Computed values

formula & system & method & remark & ΔBE(Hf 4f7/2) vs. the substrate peak [eV] & initial-state Hf 4f7/2 chemical shift referenced to the substrate signal [eV] & Hf 4f7/2 core-level shift from the substrate line (final-state part only) [eV] \\
\hline
fluorinated monoclinic HfO2(-111), with 18.3 F per nm² & surface Hf atom (bonded to 5 F and 4 O; 2.1 Å below the surface's top heavy atom; one of 3 alike) & r2SCAN ΔSCF on r2SCAN+rVV10 geometries & its lab check passed, but had no case like this; the surface is metastable, as it has a lower form; less sure for a transition metal in a compound & 1.37 & 0.98 & 0.39 \\